Simulation summary

DFT-r2SCAN predicts that Ir2Ni (space group P-3m1) (+2% strain applied along the [11-20] axis) has a theoretical band gap of 0.00 eV. DFT-HSE06 predicts that BaGa2Si2 (space group P-3m1) (keeping the BaAl2Si2 lattice) has a theoretical band gap of 0.00 eV.